[r²SCAN+rVV10//rev-vdW-DF2] reaction Al(CH3CH(CH2)CH3)(EtCp)* → Al(EtCp)* + CH3CH(CH2)CH3* on Al/Ni-terminated NiAl(110) (remark: the same calculation in rev-vdW-DF2 missed its lab check): energy barrier for the surface reaction from the adsorbed initial state = 0.31 eV
[rev-vdW-DF2] elementary step AlHCl2* + * → AlHCl* + Cl* on Ir(111) (remark: this method missed its lab check; a bond is so stretched that an adsorbate may be little more than its pieces): energy barrier for the surface reaction from the adsorbed initial state = 0.35 eV
[RPBE//rev-vdW-DF2] elementary step Al(CH3)3F* + * → Al(CH3)3* + F* on Rh(111) (remark: a bond is so stretched that an adsorbate may be little more than its pieces; a pose with a barely broken bond is lower; only an estimate, as no saddle converged): energy barrier for the surface reaction from the adsorbed initial state = 0.76 eV
[optB88-vdW//rev-vdW-DF2] elementary step SiCl2* + * → SiCl* + Cl* on Cu(111) (remark: the same calculation in rev-vdW-DF2 missed its lab check): energy barrier for the surface reaction from the adsorbed initial state = 0.36 eV, transition-state energy relative to the gas-phase reactant = -1.49 eV
[r²SCAN+rVV10//rev-vdW-DF2] cleavage of the N,N'-dimethylacetamidinate ligand from NiO(Me-amd) adsorbed on Ni(111) (both fragments remaining adsorbed), Me-amd: N,N'-dimethylacetamidinate (remark: the same calculation in rev-vdW-DF2 missed its lab check): energy barrier for the surface reaction from the adsorbed initial state = 0.69 eV
[r²SCAN+rVV10//rev-vdW-DF2] reaction RuO(dmbd)* → RuO* + dmbd* on Ru(0001), dmbd: 2,3-dimethylbutadiene (remark: the same calculation in rev-vdW-DF2 missed its lab check; the barrier may be too low, as DFT didn't follow the whole path; DFT didn't follow the whole path; an earlier saddle may be higher): energy barrier for the surface reaction from the adsorbed initial state = 0.79 eV
[rev-vdW-DF2] the reaction CH2C(C)NH2* → CHC(C)NH2* + H* on Co(0001) (remark: this method missed its lab check): energy barrier for the surface reaction from the adsorbed initial state = 0.48 eV
[optB88-vdW//rev-vdW-DF2] dissociation of adsorbed C2H2 into adsorbed CHC and an adsorbed H atom on Si-terminated MnP-type RhSi(011) (axes b < a < c) (remark: the same calculation in rev-vdW-DF2 missed its lab check): energy barrier for the surface reaction from the adsorbed initial state = 1.38 eV, transition-state energy relative to the gas-phase reactant = -0.75 eV
[RPBE//rev-vdW-DF2] reaction Mo(PhMe)2* → Mo(PhMe)* + PhMe* on Mo(110) (remark: the path may rise further; only an estimate, as no saddle converged): energy barrier for the surface reaction from the adsorbed initial state = 1.05 eV, transition-state energy relative to the gas-phase reactant = 1.09 eV
[r²SCAN+rVV10//rev-vdW-DF2] *CH3CH(CH3)NH → *CH3CH(CH3)N + *H on NiSi2(111) (Si-terminated) (remark: the same calculation in rev-vdW-DF2 missed its lab check): energy barrier for the surface reaction from the adsorbed initial state = 1.81 eV
[r²SCAN+rVV10//rev-vdW-DF2] cyclo[CH(SiI2)CHCHCHCH]* ⟶ (Cp)* + SiI2* on TaSi2(10-12) with Si termination (remark: the same calculation in rev-vdW-DF2 missed its lab check): energy barrier for the surface reaction from the adsorbed initial state = 1.12 eV
[rev-vdW-DF2] loss of one H atom from adsorbed AlH2(CH3) to the Al/Sc-terminated Al3Sc(111) surface, leaving AlH(CH3)* and H* (remark: this method missed its lab check): energy barrier for the surface reaction from the adsorbed initial state = 0.00 eV, transition-state energy relative to the gas-phase reactant = -1.98 eV
[RPBE//rev-vdW-DF2] loss of one H atom from adsorbed CH3NHCCH2 to the Co/Si-terminated CoSi(100) surface, leaving CH2CNHCH2* and H*: energy barrier for the surface reaction from the adsorbed initial state = 1.09 eV
[RPBE//rev-vdW-DF2] reaction Ti(CH3NCH2)(N(CH3)2)* → Ti(N(CH3)2)* + CH3NCH2* on Si/Ti-terminated C54-TiSi2(131) (axes a < b < c) (remark: the barrier may be too low, as DFT didn't follow the whole path): energy barrier for the surface reaction from the adsorbed initial state = 1.82 eV
[optB88-vdW//rev-vdW-DF2] the reaction CHC* → CH* + C* on Si-terminated NbSi2(10-12) (remark: the same calculation in rev-vdW-DF2 missed its lab check): energy barrier for the surface reaction from the adsorbed initial state = 1.18 eV
[RPBE//rev-vdW-DF2] the reaction AlF2* → AlF* + F* on W(110): energy barrier for the surface reaction from the adsorbed initial state = 0.47 eV
[rev-vdW-DF2] reaction Mo(N(CH3)2)4* → Mo(N(CH3)2)3* + N(CH3)2* on Si-terminated hexagonal MoSi2(10-11) (remark: this method missed its lab check; the saddle has no imaginary mode on a rigid slab; further bonds break past the saddle): energy barrier for the surface reaction from the adsorbed initial state = 0.11 eV, transition-state energy relative to the gas-phase reactant = -2.40 eV
[r²SCAN+rVV10//rev-vdW-DF2] reaction Ti(CH3NCH2)(N(CH3)2)Cl2* → Ti(N(CH3)2)Cl2* + CH3NCH2* on Al-terminated γ-TiAl(110) (remark: the same calculation in rev-vdW-DF2 missed its lab check; the slab's lower magnetic state isn't used): energy barrier for the surface reaction from the adsorbed initial state = 0.68 eV
[RPBE//rev-vdW-DF2] surface-mediated loss of the CH3N(CH3)CH2C(CH3)O ligand, Cu(CH3N(CH3)CH2C(CH3)O)* → Cu* + CH3N(CH3)CH2C(CH3)O*, on Al-terminated θ-CuAl2(001) (remark: the saddle has no imaginary mode on a rigid slab): energy barrier for the surface reaction from the adsorbed initial state = 0.37 eV
[rev-vdW-DF2] surface reaction MoO(OH)(ads) → MoO2(ads) + H(ads) on the Mo/N-terminated (001) plane of β-Mo2N (remark: this method missed its lab check): energy barrier for the surface reaction from the adsorbed initial state = 0.97 eV
[optB88-vdW//rev-vdW-DF2] Pt(CH2)(ads) → Pt(ads) + CH2(ads) on Pt(111) (remark: the same calculation in rev-vdW-DF2 missed its lab check): energy barrier for the surface reaction from the adsorbed initial state = 0.76 eV
[RPBE//rev-vdW-DF2] the reaction SiI3* → SiI2* + I* on Si-terminated IrSi(011) (axes b < a < c) (remark: the saddle has no imaginary mode on a rigid slab): energy barrier for the surface reaction from the adsorbed initial state = 0.00 eV
[rev-vdW-DF2] the reaction CH3CO* → CH2CO* + H* on Si-terminated CoSi2(111) (remark: this method missed its lab check): energy barrier for the surface reaction from the adsorbed initial state = 1.29 eV
[RPBE//rev-vdW-DF2] *SiCl3F → *SiCl3 + *F on Mo5Si3(110) (Si-terminated) (remark: the reactant is unbound in this method, so this means little): energy barrier for the surface reaction from the adsorbed initial state = 1.09 eV
[r²SCAN+rVV10//rev-vdW-DF2] reaction CN* → C* + N* on Ni/Si-terminated NiSi(010) (axes b < a < c) (remark: the same calculation in rev-vdW-DF2 missed its lab check): energy barrier for the surface reaction from the adsorbed initial state = 1.96 eV
[RPBE//rev-vdW-DF2] reaction Ti(N(CH3)2)2(Cp)* → Ti(N(CH3)2)(Cp)* + N(CH3)2* on Si-terminated TiSi(210) (axes b < c < a): energy barrier for the surface reaction from the adsorbed initial state = 0.15 eV
[r²SCAN+rVV10//rev-vdW-DF2] reaction Ru(chd)(CO)3* → Ru(cyclo[CH2CHCHCHCHCH])(CO)3* + H* on Ru/Si-terminated CsCl-type RuSi(110), chd: 1,3-cyclohexadiene (remark: the same calculation in rev-vdW-DF2 missed its lab check; the barrier may be too low, as DFT didn't follow the whole path): energy barrier for the surface reaction from the adsorbed initial state = 0.94 eV, transition-state energy relative to the gas-phase reactant = 0.19 eV
[rev-vdW-DF2] Ti(NH3)F4* → TiF4* + NH3* on N/Ti-terminated TiN(100) (remark: this method missed its lab check): energy barrier for the surface reaction from the adsorbed initial state = 1.21 eV
[RPBE//rev-vdW-DF2] cleavage of cyclo[CH(SiCl)CHCHCHCH]* to give C5H5* and SiCl* over Si-terminated PtSi(011) (unit cell with b < a < c): energy barrier for the surface reaction from the adsorbed initial state = 0.64 eV
[r²SCAN+rVV10//rev-vdW-DF2] Rh(CH2CHCH2)(CO)* → Rh(CH2CHCH2)* + CO* on Al/Rh-terminated RhAl(110) (remark: the same calculation in rev-vdW-DF2 missed its lab check): energy barrier for the surface reaction from the adsorbed initial state = 0.63 eV
[optB88-vdW//rev-vdW-DF2] the reaction Ta((CH3)3CN)(N(CH3)2)* → Ta(N(CH3)2)* + (CH3)3CN* on Al-terminated Al3Ta(110) (remark: the same calculation in rev-vdW-DF2 missed its lab check): energy barrier for the surface reaction from the adsorbed initial state = 1.72 eV
[r²SCAN+rVV10//rev-vdW-DF2] the reaction TaF4* → TaF3* + F* on N-terminated ε-TaN(10-11) (remark: the same calculation in rev-vdW-DF2 missed its lab check): energy barrier for the surface reaction from the adsorbed initial state = 0.51 eV